Simulation summary

| Formula | Symmetry | System | Functional | Remark | Result |
|---|---|---|---|---|---|
| B1 Pd3 | Pnma, no. 62 | r2SCAN-relaxed structure, c < a < b | LAK | - | G/A (ballistic) across (111) 0.573 ×10¹⁵ S/m² |
| wurtzite AlN | P63mc | interstitial W, with the pure elements as reservoirs | HSE | a lower state may be missing; the guest may have taken a host atom's site; a hybrid suits this metal reservoir poorly; not checked against measurements | defect formation energy at the valence band maximum (q = +4) 1.53 eV |
| pentatungsten trisilicide | I4/mcm, no. 140 | V_W center, Wyckoff position of multiplicity 16, site symmetry m.. | r2SCAN + dilute-defect thermodynamics | this method missed its lab check on diffusion in compounds | effective formation energy at 300 °C in the stoichiometric crystal 1.30 eV; effective defect formation energy E_f,eff from the local Arrhenius slope of concentration at 300 °C, off-stoichiometric with 0.2 at.% excess Si 0.80 eV; effective defect formation energy E_f,eff from the local Arrhenius slope of concentration at 300 °C, off-stoichiometric with 0.2 at.% excess W 1.48 eV |
| reaction SiN(C(CH3)(NCH3))(CH3)* → Me-amd* + Si* on Si-terminated NiSi2(111) | - | Me-amd: N,N'-dimethylacetamidinate | harmonic transition-state theory on optB88-vdW//rev-vdW-DF2 | the same calculation in rev-vdW-DF2 missed its lab check on barriers | log10(kf/s⁻¹) at 200 °C 8.6; log10(kf/s⁻¹) at 300 °C 9.5; log10(kf/s⁻¹) at 400 °C 10.1; log10 kb (s⁻¹ per site, unit coverages) at 300 °C 5.6 |
| rutile SnO2 | P42/mnm | Al on Sn's site, charge +1, spin 1, about C1 symmetry, nucleus: Al with 6 O at 1.84 to 2.10 Å, part of the defect, 2.09 Å from the atom with the most spin | r2SCAN on HSE06 geometries | - | aluminum-27 nuclear quadrupole coupling eQV_zz/h 3.53 MHz; N↑ − N↓ in the atom's Voronoi cell -0.015 electrons |
| wurtzite Al₀.₆₇Sc₀.₃₃N with substitutional Zn on 12.5% of cations, charge-compensated by N vacancies on 4.17% of the N sublattice | - | fully relaxed, single Al₂₆Sc₁₆Zn₆N₄₆ SQS | r²SCAN | - | open-circuit longitudinal sound velocity along the c axis 7.97 km s⁻¹ |
| binding of the NCS⁻ anion to [Ni(H₂O)₆]²⁺ yielding [Ni(NCS)(H₂O)₅]⁺ + H₂O in water | - | ligand, in any protonation state: thiocyanate | ωB97M-V/SMD//B3LYP-D4 with no outer waters | this method missed its lab check; the method's mean absolute error on like measurements is 8.1 log units | binding constant expressed as log10 K at 25 °C 6.8; ΔG°_rxn(25 °C) -39.1 kJ mol⁻¹ |
| bare Ru(0001) | - | 1,2-ethanedithiol adsorbed, 1.01 nm² cell, gas at 10 Pa | transition-state theory on r2SCAN+rVV10 | - | log10 θeq of the intact molecule at 250 °C, neglecting reactions 0.0 |
| gas-phase reaction AlMe2(OiPr) → AlMe2 + OiPr | - | - | a collision-limit estimate on CCSD(T)//PBE0-D3(BJ) | not checked against measurements | upper-bound log10 k(p→∞) at 200 °C, with k in s⁻¹ -36.3; upper-bound log10 k(p→∞) at 300 °C, with k in s⁻¹ -26.6; upper-bound log10 k(p→∞) at 400 °C, with k in s⁻¹ -19.7 |
| cubic strontium titanate | - | Fᵢ center | DD-RSH-CAM | - | minimum F–Ti interatomic distance in charge state +1 2.08 Å; minimum F–Ti interatomic distance in charge state -1 2.12 Å |
| gaseous CoCp2 | - | name: bis(cyclopentadienyl)cobalt | ωB97M-V//ωB97X-D3(BJ) | a ground state's spin is unsure | change in electronic energy from doublet to quartet 0.12 eV |
| Cd1 Na2 Sn1 | P6₃/mmc, no. 194 | r2SCAN-relaxed structure | LAK | its Fermi surface is small, so slight doping could change this greatly | G/A (ballistic) across (0001) 0.00897 ×10¹⁵ S/m²; G/A (ballistic) across (10-10) 0.0251 ×10¹⁵ S/m²; G/A (ballistic) across (11-20) 0.0251 ×10¹⁵ S/m²; G/A (ballistic) across (10-11) 0.0236 ×10¹⁵ S/m² |
| a-In–Ga–Zn–O with cation ratio In:Ga:Zn = 5:1:3 | - | O atom (bonded to 1 In, 1 Ga and 1 Zn at 1.83 to 2.15 Å), sample 3, generated by quenching, no defect introduced | r²SCAN | such values missed their lab check; a learned potential made the glass | ¹⁷O C_Q 3.32 MHz; quadrupole asymmetry parameter η 0.72 |
| ZB ZnO containing 25% calcium (cation basis) | - | fully relaxed, single Zn₃₆Ca₁₂O₄₈ SQS | LDA | not checked against measurements | unit-cell parameter a 4.628 Å |
| amorphous Ga-Zn-O with Ga:Zn = 1:1 | - | Zn atom (bonded to 4 O; 3.02 Å from the defect) at interstitial H (charge +1; as a hydroxyl; nearest metals Ga at 2.4 Å, Ga at 2.6 Å, Zn at 2.6 Å, Zn at 2.6 Å and Zn at 2.6 Å) | r²SCAN | not checked against measurements; a learned potential made the glass; includes a lasting rearrangement of the glass; without the cell's charged background, about 0.2 eV higher per unit of positive charge; with the core hole its sign may differ | initial-state chemical shift of the Zn 1s binding energy from its mean in the defect-free film -0.12 eV; initial-state contribution to the Zn 1s binding energy shift, referenced to the same atom with no defect present 0.07 eV |
| a-In₂O₃ | - | O atom (bonded to 3 In at 2.11 to 2.15 Å), sample 4, generated by quenching, no defect introduced | r2SCAN with semicore states | such values missed their lab check; a learned potential made the glass | ¹⁷O C_Q 5.52 MHz |
| dissociation of adsorbed C₂H₂ into 2 adsorbed CH on Si-terminated PtSi(011) (lattice parameters b < a < c) | - | - | r2SCAN+rVV10//rev-vdW-DF2 | not checked against measurements; the surface itself rearranges | reaction energy at infinite separation of the adsorbed species 1.84 eV |
| cleavage of the Si–O bond by the oxygen atom of NH₂OH in a Si(OSiH₃)₂(OH)-OSiH₃ cluster representing SiO₂ in water | - | 3 additional explicit water molecules, 1 M etchant, associative mechanism | LC-ωPBE-D3(BJ)/SMD//B3LYP-D4 | this method missed its lab check; the change with temperature is unreliable | log10(k_Eyring/s⁻¹) per bond at 80 °C with 1 mol/L etchant -2.3 |
| molybdenum monocarbide | P-6m2, no. 187 | - | RPBE on r2SCAN geometries | - | E_form (against diamond) -0.2 eV atom⁻¹ |
| a-In–Ga–Zn–O with cation ratio In:Ga:Zn = 3:1:2 | - | H on metal at an O vacancy holding two H (charge +2) | r²SCAN | such values missed their lab check, which had only other elements; a learned potential made the glass; some sites include a lasting rearrangement of the glass | unsigned quadrupolar coupling C_Q of the ²H nucleus, average of 5 sites 0.054 MHz; minimum magnitude of the ²H quadrupolar coupling constant C_Q over 5 sites 0.043 MHz; ²H nuclear quadrupole coupling constant C_Q (absolute value, maximum over 5 sites) 0.069 MHz; variability (1 SD) in the magnitude of the ²H QCC (C_Q) across 5 sites 0.011 MHz |
| gallium arsenide | - | H_As center | HSE | spin-orbit coupling matters here, and is left out | charge-state transition level (0/2+) referenced to the VBM 0.57 eV; charge-state transition level (0/2+) under the CBM 0.78 eV |
| Hf(OEt)4 adsorbed on hydroxylated α-Al2O3(0001), with 15.3 bridging OH per nm² | - | adsorbed without dissociation, 0.73/nm² | rev-vdW-DF2//r2SCAN+rVV10 | not checked against measurements; counts from the monomer, though the vapour can be largely dimers | adsorption energy (negative if bound) -1.77 eV |
| ZnO (P63mc) with B on 6.25% of the Zn sites (2.6×10²¹ cm⁻³) | - | periodic array of neutral dopants, at the undoped r2SCAN lattice, no spin-orbit coupling | r²SCAN | not checked against measurements; the Fermi level is uncertain | Fermi energy measured from the bottom of the conduction band 1.582 eV |
| tricarbonyl(1,3-cyclohexadiene)ruthenium adsorbed on TiN(111), with a full layer of O in the places of the next N, and H on one O in three | - | adsorbed without dissociation, 1.08/nm² | r2SCAN+rVV10 | an idealized termination | shortest O-H···O hydrogen bond length, from surface H to acceptor O 2.25 Å; largest change in Ru-C bond length on adsorption 0.025 Å |